DFT results

When high-temperature clinoenstatite (MgSiO3) in C2/c is calculated with DFT (LDA), the minimum Mg–neighbor distance d_min is 1.984 Å.
When Mg (magnesium) in C2/m is calculated with DFT-PBEsol, the minimum Mg–neighbor distance d_min is 3.149 Å.